Calculated properties

compound	space group	system	functional	remark	result
ClIO$_{4}$Pb$_{2}$Sb$_{2}$	Amm2, No. 38	-	r²SCAN+rVV10	-	volume 20.3 Å³ per atom
Pt5Se7Te3	P1	Sb substituting for Te (site 3 of 3), 1 in 6	HSE06+D3(BJ)	-	density of states within about 0.4 eV of the Fermi level 0.142 states/eV per atom
Ag$_{2}$CaS$_{2}$	P$\bar{3}$m1, No. 164	-	LDA	-	elastic constant C13 55.34 GPa; elastic constant C33 111.6 GPa; elastic constant C44 35.16 GPa; Poisson's ratio (Hill average) 0.319; longitudinal speed of sound in a polycrystal 4.686 km/s; transverse speed of sound in a polycrystal 2.416 km/s
Au$_{3}$GaSr$_{2}$	Pmm2, No. 25	neutral Au vacancy (VAu) (next to 3 Au), 24-atom supercell	r²SCAN+SOC	-	density of states within about 0.4 eV of the Fermi level 0.492 states/eV per atom
AlCu$_{6}$	R$\bar{3}$m, No. 166	(10$\bar{1}$1) slab, thickness t = 11.2 Å	r2SCAN	-	density of states within about 0.2 eV of the Fermi level 0.323 states/eV per atom
Co$_{5}$CuTi$_{6}$	Immm, No. 71	(001) slab, thickness t = 18.8 Å	PBEsol	-	density of states within about 0.2 eV of the Fermi level 0.988 states/eV per atom; spin polarisation near the Fermi level 15.33 %; largest spin moment on one atom 0.771 μB
Ni$_{2}$YZn$_{3}$	P6/mmm, No. 191	neutral antisite Y on the Ni sublattice (YNi), 36-atom supercell	r²SCAN+rVV10	-	density of states within about 0.4 eV of the Fermi level 0.528 states/eV per atom
Cd$_{4}$GeO$_{8}$Si	P2/m, No. 10	neutral antisite Si on the Cd sublattice (SiCd) (site 1 of 2), relative to the pure elements, supercell of 28 atoms	HSE06	doubtful: it includes the strain energy of another functional's geometry	defect formation energy 0.64 eV
Hf3TiN4	C2/m	neutral Hf vacancy (site 3 of 4), 48-atom cell	GAM	-	density of states within about 0.4 eV of the Fermi level 0.331 states/eV per atom
Ti2SnPtS8	P3m1	neutral Ti vacancy (site 2 of 2), 36-atom cell, from the pure elements	PET-MAD-S 1.6 (machine-learned potential)	doubtful: it includes the strain energy of another functional's geometry	defect formation energy 5.90 eV
As$_{2}$BaCu$_{6}$	P4/mmm, No. 123	Ge atom occupying an As lattice site (GeAs), 1/8 substitution	r²SCAN+SOC	-	substitution energy 0.87 eV
AlCo$_{2}$Cu$_{2}$	I4/mmm, No. 139	-	BEEF-vdW	-	density of states within about 0.2 eV of the Fermi level 0.940 states/eV per atom; spin polarisation near the Fermi level -57.09 %; largest spin moment on one atom 0.650 μB